Simulation summary

[rMS-RPBEl] ordered CdS0.2Te0.8 [#12] (remark: doubtful: it includes the strain energy of another functional's geometry): E_form = -0.3 eV/atom